- amorphous Si73Ca16Al11 oxide: r2SCAN with HSE06's shift (remark: a learned potential made the glass) calculated Tauc bandgap Eg 6.932 eV, refractive index at 633 nm 1.515
- amorphous Ta87Hf7Ti6 oxide: r2SCAN with HSE06's shift (remark: a learned potential made the glass) calculated Tauc bandgap Eg 4.523 eV, refractive index at 633 nm 2.129
- amorphous Al83Ta17 oxide: r2SCAN with HSE06's shift (remark: a learned potential made the glass) calculated Tauc bandgap Eg 4.910 eV, refractive index at 633 nm 1.780
- a-InSiTe (atomic ratio In:Si:Te = 11:21:68): r2SCAN with HSE06's shift (remark: a learned potential made the glass; this method failed a lab check: Tauc gap, between like materials) calculated Tauc bandgap Eg 1.011 eV